MnP-type NiGe, (010) surface plane, 5.1 Å film / PBEsol / WF: 4.56 eV
Pt3Au2Ag (space group Amm2), (010) surface plane, 6.9 Å film / BLYP / WF: 4.55 eV